First-principles data

| crystal | space group | system | functional | result |
|---|---|---|---|---|
| orthorhombic ZrTi<sub>3</sub>Si<sub>4</sub> | Pmmn, orthorhombic | - | r2SCAN | D<sub>calc</sub> 4.64 g/cm^3; ΔE vs. competing phases 27 meV/atom; atomisation energy per atom 5.62 eV per atom; density of states at the Fermi energy 0.31 per eV per atom |
| AlB2-type MgB2 | P6/mmm | - | PBEsol | magnetic moment 0.00 μB per atom |
| hexagonal Hf<sub>5</sub>Si<sub>3</sub> | P6<sub>3</sub>/mcm, hexagonal | - | r2SCAN, harmonic | lowest Γ-point optical phonon frequency (r2SCAN, negative if imaginary) 79 1/cm; largest vibrational wavenumber at the Brillouin-zone centre (r2SCAN, LO shift omitted) 376 1/cm; DFT (r2SCAN) frequency of the lowest-lying period-doubling lattice mode (imaginary taken as negative) 57 1/cm; largest imaginary phonon frequency (r2SCAN, given as negative, 0 if none) 0 1/cm; maximum phonon wavenumber at the r2SCAN level 378 1/cm; centre of gravity of the r²SCAN vibrational density of states 194 1/cm |
| orthorhombic Ag<sub>8</sub>GeS<sub>6</sub> | Pna2<sub>1</sub>, orthorhombic | - | HSE06 | magnetic moment 0.00 μB per atom |
| monoclinic Cs<sub>4</sub>Sn<sub>2</sub>Te<sub>7</sub> | C2, monoclinic | - | HSE06 | calculated E<sub>g</sub> (direct) 1.75 eV |
| monoclinic Ga<sub>2</sub>TaSbO<sub>8</sub> | P2/c, monoclinic | carriers: electrons | HSE06 | minimum direct CB1–CB2 splitting near the CBM (HSE06, up to 5 eV) 0.60 eV |
| Ba2O(O2) | P4/nmm | (111) surface | r2SCAN | E<sub>surf</sub> 0.47 J/m^2 |
| KNaTh2Mg4P4N2 | P4mm | - | HSE06 | calculated E<sub>g</sub> (direct) 2.05 eV |
| Ca4ScIr2ICl | I4/mcm | - | r2SCAN | D<sub>calc</sub> 5.39 g/cm^3; ΔE vs. competing phases 123 meV/atom; atomisation energy per atom 4.28 eV per atom; density of states at the Fermi energy 0.42 per eV per atom |
| (010) orthorhombic MnB<sub>13</sub>C surface | Ima2, orthorhombic | - | r2SCAN | E<sub>surf</sub> 2.36 J/m^2 |
| orthorhombic LuNi<sub>3</sub>B<sub>2</sub> | Cmmm, orthorhombic | - | r2SCAN | G 110 GPa; Young's modulus 282 GPa |
| (201) tetragonal Mo<sub>3</sub>B<sub>2</sub> surface | P4/mbm, tetragonal | - | RPBE | RPBE E<sub>ads</sub>(H<sub>2</sub>O, molecular) -0.44 eV |